Calculations on oxygen vacancy in amorphous SnO2 (per-site values, averaged) with HSE06 (remark: a learned potential made the glass; not checked against measurements) yield a lowest single-hop migration barrier of the vacancy in charge state +2 of 0.79 eV.
Calculations on a Zn atom (bonded to 4 O; to 5 O without the defect; 2.59 Å from the defect) at an O vacancy holding one H (charge -1; as H on metal; the missing O was bonded to 1 In, 1 Ga and 2 Zn; nearest metals Ga at 1.9 Å, Zn at 2.1 Å, In at 2.4 Å, Zn at 2.6 Å and In at 3.3 Å) in amorphous InGaZnO_x (In/Ga/Zn molar ratio 1/1/4) with LAK on r2SCAN geometries (remark: such values missed their lab check; a learned potential made the glass; it may ionize in a larger cell; metals trap two of the electrons, and in HSE06 such forms are almost never as stable as charge +1) yield a ⁶⁷Zn quadrupole coupling C_Q (eQV_zz/h) of 17.3 MHz.
Calculations on the gas-phase dissociation YCl3(PMe3) → YCl3 + PMe3 with ωB97M-V//ωB97X-D3(BJ) (remark: not checked against measurements) yield a bond dissociation energy (BDE) at 0 K of 1.44 eV.
Calculations on a C atom (in C8H21N2Sn; bonded to 3 C and Sn) of the adsorbed product of the step O-H* + Sn(tBu)(NMe2)3 → O-Sn(tBu)(NMe2)2* + HNMe2 on silanol-terminated SiO2 (α-cristobalite, (101) face) with 4.9 single ≡Si–OH sites per nm² (at a coverage of 0.61/nm²) with HSE06 ΔSCF on r2SCAN+rVV10 geometries (remark: not checked against measurements; the product may have lower forms) yield a core-level C 1s binding-energy shift (relative to C bonded to 3 C and Sn in gaseous Sn(tBu)(NMe2)3) of 0.76 eV.